First-principles data

alpha-cristobalite SiO2 (101) surface carrying 4.9 × 10¹⁴ single silanols/cm², band of the Si-O stretch of OH bonded to Hf and Si (one mode per cell) at the reacting site before the step O-HfBr3* + NH3 → O-HfBr2(NH2)* + HBr (earlier: HfBr4 binds at O-H and loses Br as HBr), 1.6 nm² per periodic cell / HSE06-D3(BJ) (remark: such values missed their lab check in r2SCAN+rVV10; less sure, as it couples to atoms that were held) / harmonic frequency: 833 cm⁻¹
short-circuited WN(0001)/Zn0.67Mg0.33O(0001)/WN(0001) capacitor with a wurtzite film and N-terminated electrodes, 8 cation planes thick, ordered alloy with zigzag chains of the rarer cation, NiAs-type WN strained to fit the film, abrupt single-domain model, at the interface that the polarization points away from / r2SCAN+rVV10 (remark: not checked against measurements; an electrode reconstructed) / density of atomic contacts across the interface between film-side O and electrode-side N: 3.7 per nm² / closest O(film)···N(electrode) contact: 1.39 Å / mean separation of film O and electrode N atoms in contact across the interface: 1.39 Å / density of atomic contacts across the interface between film-side Mg and electrode-side N: 3.7 per nm² / closest Mg(film)···N(electrode) contact: 2.43 Å / mean separation of film Mg and electrode N atoms in contact across the interface: 2.43 Å
amorphous SiOCN with 11% H and one added Ir atom, lowest-energy site per supercell, averaged over supercells / PBEsol on r2SCAN geometries (remark: not checked against measurements; the glass is a bond-switching model) / (+/0) level relative to the valence band maximum: 1.17 eV / (0/−) level relative to the valence band maximum: 2.13 eV
single Pd adatom at a square-microfacet (A-type) step on the Rh(111) surface / DFT-PBEsol / energy change on moving from the terrace to the foot of the step: -0.962 eV
gallium arsenide, Ga vacancy neighboring a Sn substitutional on Ga (V_Ga–Sn_Ga), charge -1, spin 1/2, about C1 symmetry, nucleus: As with 3 Ga at 2.42 to 2.45 Å, 3.66 Å from the atom with the most spin / r2SCAN on HSE06 geometries (remark: probably depends on the cell's size; sensitive to the k-mesh; the isotropic part lacks core polarization; in a test radical the isotropic part was over 25% off the all-electron value) / isotropic hyperfine coupling to arsenic-75: 86.5 MHz / b(⁷⁵As) (anisotropic hf term, A∥ = a + 2b): 15.1 MHz
hydroxylated monoclinic HfO2(001), with 7.6 bridging OH per nm², C atom (bonded to 3 H and C) of intact adsorbed acetic acid, coverage 0.95 per nm² / r2SCAN on r2SCAN+rVV10 geometries (remark: at best metastable, as a reacted form is lower) / Q_Bader of C (ground state): -0.04 e / final-state partial charge on C from Bader analysis, including the charge of the core hole: -1.11 e / screening electrons gained by the adsorbate with the core hole (Bader count, which overstates charge transfer): 0.10
Sn substituting for Al at the coincidence interface of Al-terminated θ-CuAl2(001) with TiN(001), one solute atom per 0.72 nm², matched at 1:4 surface cells, rotated by 0°, TiN strained by 0.3% and 0.3% / DFT-PBEsol (remark: the same calculation in r2SCAN missed its lab check; an idealized interface, with no sites tried inside the TiN) / Rice-Wang change in cleavage work per impurity atom (negative when embrittling), impurity left on the TiN side of the cleaved interface: 0.54 eV
aluminum nitride, Tc substitutional on Al (Tc_Al), charge -1, spin 5/2, about C3v symmetry, nucleus: Al with 4 N at 1.84 to 1.91 Å, 3.12 Å from the atom with the most spin, mean of 6 alike / DFT-HSE06 (remark: the isotropic part lacks core polarization) / ²⁷Al isotropic hyperfine coupling constant: 3.32 MHz / ²⁷Al anisotropic hyperfine constant b (A∥ = a + 2b): 0.47 MHz
the aqueous cleavage of the Ga-O bond of Ga(OH)2(H2O)-OGa(OH)2(H2O) (a cluster model of Ga2O3) by acetic acid, 3 further explicit waters, etchant at 1 mol/L, a path on which the metal first binds the new group / ωB97M-V/C-PCM//B3LYP-D4 (remark: this method missed its lab check; includes the metal's uptake of water; the metal may hold too few waters; forms with a further bridge, which can be much lower, were left out) / relative free energy of the pre-cleavage intermediate carrying a new non-aqua ligand on the metal (25 °C, sum of isolated reactants set to zero): -44.2 kJ mol⁻¹ / Gibbs energy ΔG of the post-reactive complex relative to the reactants at infinite separation (25 °C): -12.8 kJ mol⁻¹
GaAl3P4 (space group P-43m), interstitial N, an ordered alloy / G0W0 from r2SCAN + r2SCAN relaxation energies (remark: a lower state may be missing; not converged with the cell's size; not checked against measurements) / (+/0) level relative to the valence band maximum: 0.58 eV / (0/−) level relative to the valence band maximum: 1.63 eV
bare InP(110) surface, reaction SiH3(NiPr2) → SiH3* + NiPr2* (dissociative adsorption), in-plane supercell area 1.47 nm² / r2SCAN+rVV10 / new Si-P bond length in the product: 2.23 Å / new N-In bond length in the product: 2.09 Å
N-site Fe substitutional in a freestanding hexagonal BN sheet / DFT-HSE06 (remark: depends on the cell's size; a hybrid suits the metal reservoir poorly; a lower bound, as the guest's own compounds aren't counted; not checked against measurements) / E^f(q = 0) at the B-rich limit, Fe chemical potential set by bulk bcc Fe: 6.14 eV / E^f(q = 0) at the N-rich limit, Fe chemical potential set by bulk bcc Fe: 8.81 eV